Calculated properties

orthorhombic ThVB4 in Cmmm, no. 65
functional: r2SCAN
elastic constant (C44): 212 GPa
elastic constant (C55): 219 GPa
elastic constant (C66): 224 GPa

monoclinic La3RuI3 in P21/m, no. 11
functional: r2SCAN+rVV10
mean Bader charge (La): 1.39 e
mean Bader charge (Ru): -2.00 e
mean Bader charge (I): -0.72 e

tetragonal ZrCo4B4 in P42/n, no. 86
functional: r2SCAN
nearest neighbours (B–B): 1.76 Å
nearest neighbours (Co–B): 2.00 Å
nearest neighbours (Zr–B): 2.77 Å

monoclinic Rb3LaPm2S6 in C2/m, no. 12
functional: r2SCAN+rVV10
volume: 29.2 Å³ per atom

trigonal BaTaTeO6 in P-31c, no. 163
functional: r2SCAN
elastic constant (C11): 183 GPa
elastic constant (C12): 134 GPa
elastic constant (C13): 43.1 GPa
elastic constant (C33): 85.1 GPa
elastic constant (C44): 28.4 GPa
elastic constant (C15): 12.4 GPa

monoclinic Bi3InMo2O12 in C2/c, no. 15
functional: r2SCAN
elastic constant (C44): 30.1 GPa
elastic constant (C55): 33.0 GPa
elastic constant (C66): 37.5 GPa
elastic constant (C15): -20.1 GPa
elastic constant (C25): -0.5 GPa
elastic constant (C35): -15.8 GPa

Ru2VIn in P4/mmm
functional: r2SCAN
bulk modulus: 217 GPa

monoclinic C5H5BO4 in P21/c, no. 14
functional: r2SCAN+rVV10
nearest neighbours (H–O): 0.98 Å
nearest neighbours (C–H): 1.08 Å
nearest neighbours (C–O): 1.23 Å
nearest neighbours (C–C): 1.35 Å
nearest neighbours (B–O): 1.36 Å